{"compound": "O9 Te4", "space_group": "R-3", "method": "r²SCAN+rVV10", "a-axis lattice thermal conductivity at 300 K (r2SCAN, phonon BTE) [W/(m K)]": 3.67, "b-axis lattice thermal conductivity at 300 K from the Boltzmann transport equation with r2SCAN [W/(m K)]": 3.67, "c-axis phonon thermal conductivity κph at T = 300 K (Boltzmann transport equation, r²SCAN meta-GGA) [W/(m K)]": 1.28, "phonon mean-free-path at a normalised accumulated thermal conductivity of 0.5 at 300 K (Peierls–Boltzmann equation, r²SCAN) [nm]": 37.6, "average lattice thermal conductivity κL at 300 K without isotope scattering (Boltzmann transport equation, r2SCAN) [W/(m K)]": 2.89, "proportion of heat-carrying phonon scattering due to four-phonon interactions in an r2SCAN BTE calculation at 300 K [%]": 9.0}
{"compound": "ilmenite-type MgGeO3", "space_group": "R-3", "method": "r²SCAN+rVV10", "a-axis lattice thermal conductivity at 300 K (r2SCAN, phonon BTE) [W/(m K)]": 19.39, "b-axis lattice thermal conductivity at 300 K from the Boltzmann transport equation with r2SCAN [W/(m K)]": 19.39, "c-axis phonon thermal conductivity κph at T = 300 K (Boltzmann transport equation, r²SCAN meta-GGA) [W/(m K)]": 15.64, "phonon mean-free-path at a normalised accumulated thermal conductivity of 0.5 at 300 K (Peierls–Boltzmann equation, r²SCAN) [nm]": 71.9, "average lattice thermal conductivity κL at 300 K without isotope scattering (Boltzmann transport equation, r2SCAN) [W/(m K)]": 18.66, "proportion of heat-carrying phonon scattering due to four-phonon interactions in an r2SCAN BTE calculation at 300 K [%]": 2.8}
{"compound": "MgZnGe2As4", "space_group": "I-4", "method": "r²SCAN+rVV10", "a-axis lattice thermal conductivity at 300 K (r2SCAN, phonon BTE) [W/(m K)]": 13.58, "b-axis lattice thermal conductivity at 300 K from the Boltzmann transport equation with r2SCAN [W/(m K)]": 13.58, "c-axis phonon thermal conductivity κph at T = 300 K (Boltzmann transport equation, r²SCAN meta-GGA) [W/(m K)]": 14.12, "phonon mean-free-path at a normalised accumulated thermal conductivity of 0.5 at 300 K (Peierls–Boltzmann equation, r²SCAN) [nm]": 188.0, "average lattice thermal conductivity κL at 300 K without isotope scattering (Boltzmann transport equation, r2SCAN) [W/(m K)]": 14.05, "proportion of heat-carrying phonon scattering due to four-phonon interactions in an r2SCAN BTE calculation at 300 K [%]": 9.7}
{"compound": "α-B6O", "method": "DFT (r2SCAN)", "a-axis lattice thermal conductivity at 300 K (r2SCAN, phonon BTE) [W/(m K)]": 269.16, "b-axis lattice thermal conductivity at 300 K from the Boltzmann transport equation with r2SCAN [W/(m K)]": 269.16, "c-axis phonon thermal conductivity κph at T = 300 K (Boltzmann transport equation, r²SCAN meta-GGA) [W/(m K)]": 200.44, "phonon mean-free-path at a normalised accumulated thermal conductivity of 0.5 at 300 K (Peierls–Boltzmann equation, r²SCAN) [nm]": 733.8, "average lattice thermal conductivity κL at 300 K without isotope scattering (Boltzmann transport equation, r2SCAN) [W/(m K)]": 282.98, "proportion of heat-carrying phonon scattering due to four-phonon interactions in an r2SCAN BTE calculation at 300 K [%]": 0.9}
{"compound": "layered perovskite Pr2Ti2O7", "method": "DFT (r2SCAN)", "a-axis lattice thermal conductivity at 300 K (r2SCAN, phonon BTE) [W/(m K)]": 3.23, "b-axis lattice thermal conductivity at 300 K from the Boltzmann transport equation with r2SCAN [W/(m K)]": 2.96, "c-axis phonon thermal conductivity κph at T = 300 K (Boltzmann transport equation, r²SCAN meta-GGA) [W/(m K)]": 1.70, "phonon mean-free-path at a normalised accumulated thermal conductivity of 0.5 at 300 K (Peierls–Boltzmann equation, r²SCAN) [nm]": 32.1, "average lattice thermal conductivity κL at 300 K without isotope scattering (Boltzmann transport equation, r2SCAN) [W/(m K)]": 2.62, "proportion of heat-carrying phonon scattering due to four-phonon interactions in an r2SCAN BTE calculation at 300 K [%]": 5.9}
{"compound": "rutile MgF2", "method": "DFT (r2SCAN)", "a-axis lattice thermal conductivity at 300 K (r2SCAN, phonon BTE) [W/(m K)]": 18.68, "b-axis lattice thermal conductivity at 300 K from the Boltzmann transport equation with r2SCAN [W/(m K)]": 18.68, "c-axis phonon thermal conductivity κph at T = 300 K (Boltzmann transport equation, r²SCAN meta-GGA) [W/(m K)]": 29.82, "phonon mean-free-path at a normalised accumulated thermal conductivity of 0.5 at 300 K (Peierls–Boltzmann equation, r²SCAN) [nm]": 15.6, "average lattice thermal conductivity κL at 300 K without isotope scattering (Boltzmann transport equation, r2SCAN) [W/(m K)]": 22.73, "proportion of heat-carrying phonon scattering due to four-phonon interactions in an r2SCAN BTE calculation at 300 K [%]": 8.0, "measured": "thermal conductivity 21 W/(m K) (single crystal, in the basal plane), thermal conductivity 0.21 W/(cm K), or 21 W/(m K) (single crystal, along c, at 273 or 293 K)"}
{"compound": "Cd1 S3 Zn2", "space_group": "Cc", "method": "DFT (r2SCAN)", "a-axis lattice thermal conductivity at 300 K (r2SCAN, phonon BTE) [W/(m K)]": 11.25, "b-axis lattice thermal conductivity at 300 K from the Boltzmann transport equation with r2SCAN [W/(m K)]": 9.96, "c-axis phonon thermal conductivity κph at T = 300 K (Boltzmann transport equation, r²SCAN meta-GGA) [W/(m K)]": 10.86, "phonon mean-free-path at a normalised accumulated thermal conductivity of 0.5 at 300 K (Peierls–Boltzmann equation, r²SCAN) [nm]": 233.5, "average lattice thermal conductivity κL at 300 K without isotope scattering (Boltzmann transport equation, r2SCAN) [W/(m K)]": 10.98, "proportion of heat-carrying phonon scattering due to four-phonon interactions in an r2SCAN BTE calculation at 300 K [%]": 16.5}
{"compound": "MgCdZn2Se4", "space_group": "I-42m", "method": "DFT (r2SCAN)", "a-axis lattice thermal conductivity at 300 K (r2SCAN, phonon BTE) [W/(m K)]": 7.63, "b-axis lattice thermal conductivity at 300 K from the Boltzmann transport equation with r2SCAN [W/(m K)]": 7.63, "c-axis phonon thermal conductivity κph at T = 300 K (Boltzmann transport equation, r²SCAN meta-GGA) [W/(m K)]": 7.00, "phonon mean-free-path at a normalised accumulated thermal conductivity of 0.5 at 300 K (Peierls–Boltzmann equation, r²SCAN) [nm]": 112.7, "average lattice thermal conductivity κL at 300 K without isotope scattering (Boltzmann transport equation, r2SCAN) [W/(m K)]": 7.67, "proportion of heat-carrying phonon scattering due to four-phonon interactions in an r2SCAN BTE calculation at 300 K [%]": 15.8}
{"compound": "Mg1 O2 Zn1", "space_group": "P3m1", "method": "DFT (r2SCAN)", "a-axis lattice thermal conductivity at 300 K (r2SCAN, phonon BTE) [W/(m K)]": 51.32, "b-axis lattice thermal conductivity at 300 K from the Boltzmann transport equation with r2SCAN [W/(m K)]": 51.32, "c-axis phonon thermal conductivity κph at T = 300 K (Boltzmann transport equation, r²SCAN meta-GGA) [W/(m K)]": 36.08, "phonon mean-free-path at a normalised accumulated thermal conductivity of 0.5 at 300 K (Peierls–Boltzmann equation, r²SCAN) [nm]": 85.3, "average lattice thermal conductivity κL at 300 K without isotope scattering (Boltzmann transport equation, r2SCAN) [W/(m K)]": 50.38, "proportion of heat-carrying phonon scattering due to four-phonon interactions in an r2SCAN BTE calculation at 300 K [%]": 7.0}
{"compound": "chalcopyrite BeSiAs2", "space_group": "I-42d", "method": "DFT (r2SCAN)", "a-axis lattice thermal conductivity at 300 K (r2SCAN, phonon BTE) [W/(m K)]": 123.64, "b-axis lattice thermal conductivity at 300 K from the Boltzmann transport equation with r2SCAN [W/(m K)]": 123.64, "c-axis phonon thermal conductivity κph at T = 300 K (Boltzmann transport equation, r²SCAN meta-GGA) [W/(m K)]": 124.73, "phonon mean-free-path at a normalised accumulated thermal conductivity of 0.5 at 300 K (Peierls–Boltzmann equation, r²SCAN) [nm]": 381.0, "average lattice thermal conductivity κL at 300 K without isotope scattering (Boltzmann transport equation, r2SCAN) [W/(m K)]": 125.20, "proportion of heat-carrying phonon scattering due to four-phonon interactions in an r2SCAN BTE calculation at 300 K [%]": 13.9}
{"compound": "Cu3Mg2SbO6", "space_group": "R-3c", "method": "DFT (r2SCAN)", "a-axis lattice thermal conductivity at 300 K (r2SCAN, phonon BTE) [W/(m K)]": 13.67, "b-axis lattice thermal conductivity at 300 K from the Boltzmann transport equation with r2SCAN [W/(m K)]": 13.67, "c-axis phonon thermal conductivity κph at T = 300 K (Boltzmann transport equation, r²SCAN meta-GGA) [W/(m K)]": 17.73, "phonon mean-free-path at a normalised accumulated thermal conductivity of 0.5 at 300 K (Peierls–Boltzmann equation, r²SCAN) [nm]": 67.8, "average lattice thermal conductivity κL at 300 K without isotope scattering (Boltzmann transport equation, r2SCAN) [W/(m K)]": 15.38, "proportion of heat-carrying phonon scattering due to four-phonon interactions in an r2SCAN BTE calculation at 300 K [%]": 15.8}
{"compound": "As3 O8 Tl1", "space_group": "P-3", "method": "DFT (r2SCAN)", "a-axis lattice thermal conductivity at 300 K (r2SCAN, phonon BTE) [W/(m K)]": 1.57, "b-axis lattice thermal conductivity at 300 K from the Boltzmann transport equation with r2SCAN [W/(m K)]": 1.57, "c-axis phonon thermal conductivity κph at T = 300 K (Boltzmann transport equation, r²SCAN meta-GGA) [W/(m K)]": 0.43, "phonon mean-free-path at a normalised accumulated thermal conductivity of 0.5 at 300 K (Peierls–Boltzmann equation, r²SCAN) [nm]": 1.8, "average lattice thermal conductivity κL at 300 K without isotope scattering (Boltzmann transport equation, r2SCAN) [W/(m K)]": 1.19, "proportion of heat-carrying phonon scattering due to four-phonon interactions in an r2SCAN BTE calculation at 300 K [%]": 27.7}
{"compound": "orthorhombic LaScO3", "space_group": "Pnma", "method": "DFT (r2SCAN)", "a-axis lattice thermal conductivity at 300 K (r2SCAN, phonon BTE) [W/(m K)]": 4.74, "b-axis lattice thermal conductivity at 300 K from the Boltzmann transport equation with r2SCAN [W/(m K)]": 5.22, "c-axis phonon thermal conductivity κph at T = 300 K (Boltzmann transport equation, r²SCAN meta-GGA) [W/(m K)]": 5.53, "phonon mean-free-path at a normalised accumulated thermal conductivity of 0.5 at 300 K (Peierls–Boltzmann equation, r²SCAN) [nm]": 72.5, "average lattice thermal conductivity κL at 300 K without isotope scattering (Boltzmann transport equation, r2SCAN) [W/(m K)]": 5.17, "proportion of heat-carrying phonon scattering due to four-phonon interactions in an r2SCAN BTE calculation at 300 K [%]": 7.5}
{"compound": "DyAlCO", "space_group": "P63mc", "method": "DFT (r2SCAN)", "a-axis lattice thermal conductivity at 300 K (r2SCAN, phonon BTE) [W/(m K)]": 18.26, "b-axis lattice thermal conductivity at 300 K from the Boltzmann transport equation with r2SCAN [W/(m K)]": 18.26, "c-axis phonon thermal conductivity κph at T = 300 K (Boltzmann transport equation, r²SCAN meta-GGA) [W/(m K)]": 17.17, "phonon mean-free-path at a normalised accumulated thermal conductivity of 0.5 at 300 K (Peierls–Boltzmann equation, r²SCAN) [nm]": 93.1, "average lattice thermal conductivity κL at 300 K without isotope scattering (Boltzmann transport equation, r2SCAN) [W/(m K)]": 18.09, "proportion of heat-carrying phonon scattering due to four-phonon interactions in an r2SCAN BTE calculation at 300 K [%]": 3.6}
{"compound": "Be2SnGeSb4", "space_group": "I-4", "method": "DFT (r2SCAN)", "a-axis lattice thermal conductivity at 300 K (r2SCAN, phonon BTE) [W/(m K)]": 23.28, "b-axis lattice thermal conductivity at 300 K from the Boltzmann transport equation with r2SCAN [W/(m K)]": 23.28, "c-axis phonon thermal conductivity κph at T = 300 K (Boltzmann transport equation, r²SCAN meta-GGA) [W/(m K)]": 21.34, "phonon mean-free-path at a normalised accumulated thermal conductivity of 0.5 at 300 K (Peierls–Boltzmann equation, r²SCAN) [nm]": 430.6, "average lattice thermal conductivity κL at 300 K without isotope scattering (Boltzmann transport equation, r2SCAN) [W/(m K)]": 23.37, "proportion of heat-carrying phonon scattering due to four-phonon interactions in an r2SCAN BTE calculation at 300 K [%]": 6.7}
{"compound": "S3 V1", "space_group": "P2_1/m", "method": "r²SCAN+rVV10", "remark": "without scattering by spins", "a-axis lattice thermal conductivity at 300 K (r2SCAN, phonon BTE) [W/(m K)]": 9.26, "b-axis lattice thermal conductivity at 300 K from the Boltzmann transport equation with r2SCAN [W/(m K)]": 13.22, "c-axis phonon thermal conductivity κph at T = 300 K (Boltzmann transport equation, r²SCAN meta-GGA) [W/(m K)]": 1.36, "average lattice thermal conductivity κL at 300 K without isotope scattering (Boltzmann transport equation, r2SCAN) [W/(m K)]": 7.95, "κL along the highest-κ direction at 300 K (r2SCAN, BTE) [W/(m K)]": 13.22}